Q: What does r2SCAN+rVV10 with HSE06 band edges give for the I-42d MgGeP2(101)/I-42d CuGaSe2(101) heterointerface, coincidence cell 2 (remark: this method missed its lab check)?
A: The VBO (MgGeP2 − CuGaSe2) is -0.28 eV.

Task: estimate the r2SCAN+rVV10 with HSE06 band edges result for P4mm PbTiO3(100) on R-3m Bi2Te2Se(0001) (remark: this method missed its lab check).
Answer: VBO (PbTiO3 − Bi2Te2Se) -0.37 eV and CBO (PbTiO3 − Bi2Te2Se) 2.23 eV

Q: What does HSE06 give for I-42d ZnGeP2(101) on I-42d CuGaSe2(101), fit 2 (remark: this method missed its lab check)?
A: The VBO (ZnGeP2 − CuGaSe2) is -0.02 eV and the CBO (ZnGeP2 − CuGaSe2) is 0.48 eV.

Q: What does r2SCAN+rVV10 with HSE06 band edges give for P-4m2 HgCdTe2(001) [zincblende (100)] on F-43m GaN(100) (remark: this method missed its lab check)?
A: The VBO (HgCdTe2 − GaN) is 1.62 eV and the CBO (HgCdTe2 − GaN) is -1.00 eV.

Q: What does r2SCAN+rVV10 with HSE06 band edges give for the Fm-3m BaO(100)/Pnma Ba3GeO(010) heterointerface?
A: The VBO (BaO − Ba3GeO) is -2.42 eV and the CBO (BaO − Ba3GeO) is 0.23 eV.

Task: estimate the r2SCAN+rVV10 with HSE06 band edges result for the P-3m1 SrMg2Bi2(10-11)/I-42d CuGaTe2(103) heterointerface (remark: this method missed its lab check).
Answer: VBO (SrMg2Bi2 − CuGaTe2) 0.33 eV

Task: estimate the r2SCAN+rVV10 with HSE06 band edges result for the R-3m Bi2Te3(0001)/P63/mmc InSe(0001) heterointerface.
Answer: VBO (Bi2Te3 − InSe) 0.23 eV and CBO (Bi2Te3 − InSe) -0.81 eV

Q: What does r2SCAN+rVV10 with HSE06 band edges give for the Fm-3m MgSe(100)/Pa-3 PtAs2(100) heterointerface?
A: The VBO (MgSe − PtAs2) is -1.17 eV and the CBO (MgSe − PtAs2) is 0.73 eV.

Task: estimate the r2SCAN+rVV10 with HSE06 band edges result for P42/mnm MgF2(101) on I41/amd NbBO4(110).
Answer: VBO (MgF2 − NbBO4) -3.08 eV and CBO (MgF2 − NbBO4) 2.25 eV

Task: estimate the r2SCAN+rVV10 with HSE06 band edges result for P3221 SiO2(10-10) on Pnnm FeP2(010).
Answer: VBO (SiO2 − FeP2) -2.70 eV and CBO (SiO2 − FeP2) 3.63 eV

Q: What does r2SCAN+rVV10 give for the I-42d MgSiAs2(001)/P-4m2 InGaP2(001) [zincblende (100)] heterointerface, coincidence cell 3 (remark: not checked against measurements)?
A: The VBO (MgSiAs2 − InGaP2) is 0.05 eV and the CBO (MgSiAs2 − InGaP2) is 0.11 eV.

Q: What does r2SCAN+rVV10 with HSE06 band edges give for the Cmc21 Ag5SbS4(010)/R-3m Bi2Te3(0001) heterointerface?
A: The VBO (Ag5SbS4 − Bi2Te3) is -0.73 eV and the CBO (Ag5SbS4 − Bi2Te3) is 0.67 eV.